At the r²SCAN+rVV10 level, perovskite CaTiO3 with 1 Ce for Ti in 8 formula units (stress-free, space group P1) (remark: not checked against measurements) shows a Δr_max(O) from the ideal site of 0.74 Å.
At the r²SCAN+rVV10 level, rock-salt MgO with 2 Al for Mg and 2 Li for Mg in 16 formula units (lowest arrangement found, stress-free, space group P4/mmm) (remark: not checked against measurements) shows a Δr_max(O) from the ideal site of 0.17 Å.